Simulation summary

Task: estimate the r²SCAN+rVV10 result for Al4As5In2P (Cm).
Answer: calculated max. energy gap near EF 1.608 eV and calculated ε(lowest unoccupied) − ε(highest occupied) 1.608 eV

Task: estimate the DFT-PBEsol result for the (010) surface of CoFe3Mn (Cm) (3.9 Å thick layer).
Answer: mean distance to the closest neighbouring atom 2.352 angstrom, geometric slab thickness excluding atomic radii 2.278 angstrom and minimum interatomic distance 2.332 angstrom